Q: What does DFT-r2SCAN give for orthorhombic CoPtSi2 (Pmc21, No. 26)?
A: The incompressibility is 202 GPa.

Q: What does SevenNet-l3i5 (machine-learned potential) give for tetragonal LaCoPtSi2 (P4/nmm, No. 129)?
A: The incompressibility is 133 GPa.